With r²SCAN, we obtain for LiBaGa3N4 (space group P2/m) a V/N of 12.8 Å³/atom. Calculations on WO$_3$ (space group P31m) (non-spin-polarized) with r²SCAN yield a ρ of 6.36 g/cc and an E$_{coh}$ per atom of 6.42 eV per atom. Measurements on WO3 (P21/c) find a density of 7.16 g/cm³ and a cohesive energy of 2439.8 kJ/mol (atomisation enthalpy at 298 K). With r²SCAN, we obtain for ZnIn2GeN4 (space group I-42m) an incompressibility of 158 GPa. With Boltzmann equation in r²SCAN, we obtain for CdTeO$_3$ (space group Pbca) (temperature: 300) a mean fractional phonon linewidth ⟨Γ/ω⟩ at T = 300 K from r²SCAN of 3.9 % and a r2SCAN coherence fraction κ$_C$/(κ$_P$ + κ$_C$) at 300 K of 32 %. With r²SCAN, we obtain for NaCa2Ta2NbN6 (space group C2/m) a total magnetic moment per atom of 0.00 Bohr magnetons per atom. Calculations on CeGeO$_4$ (space group I4$_1$/a) (temperature: 300) with r²SCAN yield a r2SCAN-BTE phonon thermal conductivity at 300 K, maximised over all directions of 7.53 W/(m K), an isotopically pure average lattice thermal conductivity at 300 K (r2SCAN, BTE) of 7.10 W/(m K), a four-phonon contribution to the total scattering rate of heat-carrying phonons at 300 K (BTE, r2SCAN) of 3.1 %, a thermal-conductivity-weighted median phonon mean free path at 300 K from r2SCAN BTE calculations of 31.5 nm, a phononic thermal conductivity κ$_{ph}$ parallel to the crystallographic a axis at 300 K from the BTE at the r2SCAN level of 7.53 W/(m K) and a lattice thermal cond. κ$_{latt}$ ∥ b (T = 300 K, r2SCAN, Boltzmann eq.) of 7.53 W/(m K). Calculations on HgAsP (space group Pna2$_1$) (temperature: 900, bands: hse06, carriers: electrons, doping: 19) with perturbation theory (r²SCAN) yield a high-frequency dielectric constant used as input to AMSET of 13.0. Calculations on Hf$_2$LiN$_3$ (space group Immm) with r²SCAN yield an incompressibility of 200 GPa. With r²SCAN, we obtain for Zn$_2$Cu$_2$Ca$_3$P$_4$ (space group P$\bar{3}$m1) a total magnetic moment per atom of 0.00 Bohr magnetons per atom. With HSE06+D3, we obtain for SnNaRbSbBr (space group R3m) a computed E$_g$ (direct) of 1.67 eV and a ρ of 4.45 g/cc. With r²SCAN, we obtain for IrKO$_2$ (space group R$\bar{3}$m) a V/N of 12.9 Å³/atom. Calculations on Lu2Cu6In3GaO12 (space group P-31m) with r²SCAN+U yield a V/N of 13.5 Å³/atom. Calculations on Cs4HgGa2GeTe8 (space group Cc) with r²SCAN yield a V/N of 41.5 Å³/atom. Calculations on BiRhSe (space group P213) (temperature: 600, bands: hse06, carriers: electrons, doping: 19) with strained cells' stresses (r²SCAN+rVV10) yield a longitudinal modulus used as AMSET input of 203 GPa. Calculations on Hg$_2$Au$_2$ThRa$_5$ (space group P4/mmm) with PBEsol with the coupling to phonons yield a linear specific heat coefficient of 38.07 mJ/(mol K²). Calculations on As$_2$TeO$_8$ (space group C2/m) with HSE06 yield a computed electronic band gap of 2.57 eV. Calculations on RhNi$_3$LiCs$_2$Te$_6$ (space group R$\bar{3}$m) with r²SCAN+rVV10 yield a ρ of 6.12 g/cc and an E$_{coh}$ per atom of 3.55 eV per atom. With r²SCAN+rVV10, we obtain for Ho4Sb3 (space group I-43d) (remark: 4f moments left out) a total magnetic moment per atom of 0.00 Bohr magnetons per atom. With r²SCAN, we obtain for ZrGa$_2$ZnN$_4$ (space group Pc) a V/N of 12.5 Å³/atom. With phonons alone in r²SCAN, at 300 K, we obtain for Sc$_3$SiS$_2$ (space group Immm) (spin-orbit: if heavy) a resistivity due to electron-phonon scattering at 300 K of 17.29 μΩ-cm and a r2SCAN electron mean free path at 300 K, including any spin-orbit correction of 11.1 nm. With r²SCAN, we obtain for BiLa$_8$S$_7$ (space group Fm$\bar{3}$m) a V/N of 27.0 Å³/atom. Calculations on MnNaSe$_2$ (space group R$\bar{3}$m) with G₀W₀@PBEsol yield an electron inelastic mean free path at 5 eV (G0W0 on top of PBEsol) of 1.2 nm, a hole lifetime at 2 eV (G0W0 on PBEsol) of 2.8 fs and a hole inelastic mean free path at 2 eV (G0W0 on top of PBEsol) of 0.8 nm. With r²SCAN, we obtain for AlGa$_3$La$_2$N$_6$ (space group P1) a total magnetic moment per atom of 0.00 Bohr magnetons per atom. With r²SCAN+rVV10, we obtain for the (001) surface of BaAg2GeTe4 (space group I222) a surface energy of 0.40 J/m².